Simulation summary

Q: What does TASK give for V_O with NH added, near the amorphous HfO₂/amorphous In₂O₃ interface (in the amorphous HfO₂, 5.4 Å away from interface 1) (remark: one site in one model; the passivant doesn't stay bonded at the defect; includes a wider rearrangement of the stack; an unsure charge correction; its depth differs with its charge; the same calculation in HSE06 missed its lab check)?
A: The (+6/+4) charge transition level above the VBM of amorphous In₂O₃ is 0.54 eV, the (+6/0) charge transition level above the VBM of amorphous In₂O₃ is 0.70 eV and the (+4/0) charge transition level above the VBM of amorphous In₂O₃ is 0.79 eV.

Task: estimate the r2SCAN+rVV10 result for the band of the antisymmetric deformation of CH3 bonded to C (8 modes per cell) at the reacting site after the step SiH3(NiPr2) → SiH3* + NiPr2* on bare Mo(110) (1.1 nm² cell) (remark: such values missed their lab check in r2SCAN+rVV10; the product may have lower forms).
Answer: position of the band's lowest-lying mode in the harmonic approximation 1438 1/cm and upper end of the band's harmonic frequency range 1493 1/cm

Task: estimate the PBEsol ΔSCF on r2SCAN+rVV10 geometries result for an O atom (bonded to H and C, and to Hf of the surface; donating an H bond to F) of intact adsorbed MeOH on amorphous HfO2 with 6.7 F per nm² (coverage 0.84 per nm²) (remark: not checked against measurements; one small patch, and a learned potential made the glass; the surface is metastable, as it has a lower form; a bond of the surface opens).
Answer: O 1s core-level shift relative to O bonded to H and C in gas-phase methanol 0.35 eV

Q: What does RPBE//rev-vdW-DF2 give for the reaction CCCHCC* → CCCCC* + H* on Al/Co-terminated CoAl(110) precovered with 3.3 I per nm² (0.91 nm² cell)?
A: The ETS − EIS, with the adsorbed reactant as initial state is 2.29 eV, the reverse barrier referenced to the products adsorbed separately is 1.51 eV and the transition-state destabilisation relative to the clean surface, both energies referenced to the gas (positive = less stable) is 1.59 eV.

Q: What does B3LYP-D4/C-PCM give for the ZrO₂ model cluster Zr(OH)₃-OZr(OH)₃ at the second transition state of its zirconium–oxygen bond scission by HF in aqueous medium (no further explicit waters, etchant at 1 mol/L, a path on which the metal first binds the new group; at this point: H transfer)?
A: The r(Zr–O_leaving) is 2.170 angstrom and the magnitude of the imaginary vibrational frequency is 1230 1/cm.

Q: What does r2SCAN+rVV10 give for a gain peak (mostly the antisymmetric C-H stretch of CH3 bonded to N; the higher in wavenumber of 2 such) in the infrared difference spectrum (after less before, reacting groups only, field normal to the surface, 20 cm-1 line width) of the step Hf-O-H* + Hf(NMe2)4 → Hf-O-Hf(NMe2)3* + HNMe2 (earlier: HfCl4 binds at O-H and loses Cl as HCl, then H2O replaces the grafted group's Cl with OH, releasing HCl (three times)) on α-cristobalite SiO2(101) with 4.9 single silanols per nm² (1.6 nm² cell) (remark: not checked against measurements; the product may have lower forms)?
A: The IR intensity gain per cell, expressed as a single line of equal peak height is 18 km/mol.

Q: What does HSE06 ΔSCF on r2SCAN+rVV10 geometries give for an N atom (in C4H11N; bonded to 2 H and C, and to Si of the surface; donating 2 H bonds to Cl) of reacted tBuNH2 (bonded to the surface, from which Cl came loose) on Cl-terminated Si(100)-(2×1) (one Cl per dimer atom) (coverage = 0.85/nm2) (remark: not checked against measurements; other products may be lower)?
A: The core-level N 1s binding-energy shift (relative to N bonded to 2 H and C in gaseous tBuNH2) is 1.54 eV.

Task: estimate the rev-vdW-DF2 result for HCHO adsorbed on Ir(111) precovered with 1.9 (Cp) per nm² (1.61 nm² cell) (remark: this method missed its lab check on clean surfaces; the layer has a lower arrangement that the search missed).
Answer: adsorption energy (negative values indicate binding) -1.03 eV

Task: estimate the rev-vdW-DF2 result for the reaction Al(hfac)(CH3)2* → Al(hfac)(CH3)* + CH3* on Al/Cu-terminated η2-CuAl(001) (axes b < c < a) (hfac: hexafluoroacetylacetonate) (remark: this method puts whole depositions too far uphill).
Answer: ΔE_rxn (species adsorbed separately) -0.59 eV

Q: What does r2SCAN give for a tin-on-lanthanum substitution (Sn_La) in hexagonal lanthanum oxide (spin-polarized, total moment 0 μB at charge state +1 and 1 μB at charge state 0, not the lowest-energy structure but a metastable one at charge state 0) (remark: one charge is never the lowest (negative U); one vibration describes it poorly; such values missed their lab check)?
A: The HR factor, q = +1, starting at the q = 0 geometry is 58, the effective vibrational energy ħΩ of the charge +1 state along the +1/0 configuration coordinate is 31 meV and the effective vibrational energy ħΩ of the charge 0 state along the +1/0 configuration coordinate is 23 meV.

Q: What does r2SCAN give for an O atom (bonded to 3 Ga; 2.78 Å from the defect) at an O vacancy (charge 0; the missing O was bonded to 1 In and 2 Ga; nearest metals In at 1.3 Å, Ga at 1.8 Å, Ga at 2.4 Å, In at 3.3 Å and Zn at 3.5 Å) in amorphous In-Ga-Zn oxide (In:Ga:Zn = 2:3:1) (remark: such values missed their lab check; a learned potential made the glass)?
A: The ¹⁷O quadrupolar coupling constant C_Q is 5.36 MHz and the quadrupolar asymmetry is 0.10.

Task: estimate the PBEsol on HSE06 geometries result for Mg on B's site in h-BN (space group P63/mmc) (at the measured lattice, charge +1, spin 1, about C3v symmetry).
Answer: sum of B atomic spin populations 0.09 electrons, sum of Mg atomic spin populations 0.01 electrons and sum of N atomic spin populations 1.90 electrons

Task: estimate the r2SCAN result for Zn₂SnO₄ (P₄₁₂₂) with 6.25% of the Zn sites occupied by In (1.5×10²¹ cm⁻³) (ordered neutral dopants, site coordinated by 6 O, undoped-host r2SCAN lattice, point symmetry 2) (remark: the same calculation in HSE06 missed its lab check; another form is close in energy, and other methods may prefer it).
Answer: change in optical m* on switching on spin-orbit coupling for the pristine host in the rigid-band approximation (RBA) at the same n-type carrier density 0.0 %

Q: What does r2SCAN-D4/SMD//B3LYP-D4 give for the attack of aqueous F⁻, accompanied by NH₄⁺, that breaks the Si–Si bond of the Si cluster model SiH₂F-SiH₃ (associative mechanism, 3 additional explicit waters, preformed etchant complex at 1 mol/L) (remark: this method missed its lab check)?
A: The activation free energy at 25 °C (largest rise from the reactants or any earlier minimum) is 66.5 kJ/mol and the log10 of the Eyring rate constant per bond (s⁻¹) at 25 °C and 1 M preassociated etchant is 1.1.

Q: What does HSE06 give for a molybdenum-on-indium substitution (Mo_In) in bixbyite indium oxide (charge +1, spin 1, on the In site with 6 O at a mean 2.19 Å, about C2 symmetry, nucleus: In with 6 O at 2.13 to 2.26 Å, 3.38 Å from the atom with the most spin, mean of 2 alike) (remark: the isotropic part lacks core polarization)?
A: The smallest-magnitude principal value of the ¹¹⁵In hyperfine tensor is 106 MHz, the A(¹¹⁵In) principal value (second largest in magnitude) is 106 MHz and the ¹¹⁵In hyperfine A-tensor eigenvalue with the largest absolute value is 112 MHz.

Task: estimate the HISS result for a copper-on-hafnium substitution (Cu_Hf) in zircon-type hafnium silicate (M_tot = 3 μ_B at q = 0, M_tot = 2 μ_B at q = -1) (remark: the same atoms are lower as another defect; the spin is unsure; a lower electronic state was found; such values missed their lab check).
Answer: vertical luminescence energy for conduction-band electron capture, initial defect charge 0 5.24 eV, E_opt (vertical), electron photoionization to the conduction band from charge -1 7.94 eV, vertical emission energy for radiative capture of a hole by the defect in charge state -1 0.27 eV and vertical absorption energy for exciting a valence band electron to the defect at charge 0 2.97 eV

Task: estimate the r2SCAN result for a silver-on-titanium substitution (Ag_Ti) in tetragonal lead titanate (remark: this charge state isn't settled).
Answer: dNN(Ag–O) at q = +1 2.01 angstrom, off-center displacement of Ag (charge state +1) 0.20 angstrom, dNN(Ag–O) at q = -3 2.16 angstrom and off-center displacement of Ag (charge state -3) 0.34 angstrom

Q: What does optB88-vdW//rev-vdW-DF2 give for CH₃ on PF₃-precovered Ru(0001) (2.9 PF₃/nm²) (cell cross-section 1.02 nm^2) (remark: the same calculation in rev-vdW-DF2 missed its lab check on clean surfaces)?
A: The adsorption energy (negative values indicate binding) is -2.36 eV and the ΔΔE_ads vs. clean surface (positive = weaker binding) is -0.03 eV.

Task: estimate the r2SCAN result for the hafnium-gallium pair (Hf_Al–Ga_Al) in θ-alumina (space group C2/m, monoclinic) (energetically preferred configuration in each charge state) (remark: not checked against measurements).
Answer: relaxation volume for q = -1, EF at the VBM 13.6 Å3, relaxation volume at charge -1, Fermi level at the bottom of the conduction band 6.4 Å3, strain derivative of the defect formation energy, dE_f/dε, for biaxial tension in the (001) plane, q = -1, EF at the VBM -207 meV/% and slope of defect formation energy vs. tensile strain, uniaxial stress along [100], charge -1, Fermi level at the valence band edge -26 meV/%

Task: estimate the DD-r2SCAN result for Al on Zr's site next to Al on Zr's site in monoclinic ZrO2 (space group P21/c) (in its lowest form at each charge) (remark: not checked against measurements).
Answer: relaxation volume for q = -2, EF at the VBM -3.6 Å3, relaxation volume at charge -2, Fermi level at the bottom of the conduction band -4.3 Å3, strain derivative of the defect formation energy, dE_f/dε, for biaxial tension in the (001) plane, q = -2, EF at the VBM 261 meV/% and slope of defect formation energy vs. tensile strain, uniaxial stress along [100], charge -2, Fermi level at the valence band edge -42 meV/%

Task: estimate the scalar-relativistic PBE0 result for an isolated pair of neutral Re and Os atoms (lowest electronic state found, head-on collision, by centre-of-mass energy) (remark: not checked against measurements).
Answer: distance of closest approach at 300 eV 0.989 angstrom, distance of closest approach at 1000 eV 0.765 angstrom and distance of closest approach at 3000 eV 0.581 angstrom

Task: estimate the r2SCAN result for diffusion of the N vacancy along the Σ13 (320)[001] symmetric tilt grain boundary in rock-salt TiN (remark: not checked against measurements).
Answer: [001] migration barrier 2.02 eV, [2-30] migration barrier 3.37 eV, lowest activation energy for migration along the boundary minus that in the bulk -1.76 eV and migration barrier in the easiest direction minus the bulk's, plus the segregation energy -2.12 eV

Task: estimate the rev-vdW-DF2 result for IrCl(CO)₃* → Ir(CO)₃* + Cl* on Al/Ir-terminated IrAl(110) with 5.9 preadsorbed CH₃ per nm² (cell cross-section 1.02 nm^2) (remark: this method missed its lab check on clean surfaces' barriers; the saddle has no imaginary mode on a rigid slab).
Answer: ETS − EIS, with the adsorbed reactant as initial state 0.36 eV and apparent activation barrier, referenced to the gas-phase reactant -2.27 eV

Task: estimate the r2SCAN result for Sr-doped polar orthorhombic (Pca2_1) Hf₀.₅Zr₀.₅O₂ with Sr on 3.12% of cation sites, compensating vacancies on 1.56% and uncompensated vacancies on 3.12% of the O sites (mechanically free, single Zr₁₆Hf₁₅SrO₆₁ SQS, monodomain, long axis as 1, polarization as 3, sign of P taken from the fluorite reference) (remark: not checked against measurements).
Answer: C11 339 GPa, C22 374 GPa, C33 366 GPa, C23 125 GPa, C13 107 GPa and C12 135 GPa